Simulation summary

| Formula | Space group | Method | ε∞ (r2SCAN) |
|---|---|---|---|
| Hg1 In2 Se4 | I-4 | r2SCAN | 7.53 |